The vacancy–calcium complex (V(Ga)–Ca(Ga)) in beta-Ga2O3 (C2/m) (charge -1, spin 1/2, on the Ga site with 4 O at a mean 1.84 Å and the Ga site with 6 O at a mean 2.00 Å, about C1 symmetry, nucleus: Ga with 4 O at 1.83 to 1.85 Å, 3.96 Å from the atom with the most spin) was studied in HSE, where its CQ(⁶⁹Ga) equals 16.7 MHz, its asymmetry parameter η equals 0.55, its local spin population from Voronoi analysis equals 0.001 electrons and its integrated p spin density inside the atomic PAW sphere equals 0.001 electrons.

The phosphorus–iron complex (P(N)–Fe(Ga)) in α-GaN (charge 0, spin 5/2, about C3v symmetry, nucleus: Ga with 4 N at 1.94 to 1.96 Å, 3.22 Å from the atom with the most spin, mean of 6 alike) was studied in DD-PBE0 on HSE06 geometries, where its CQ(⁶⁹Ga) equals 4.59 MHz and its local spin population from Voronoi analysis equals 0.009 electrons.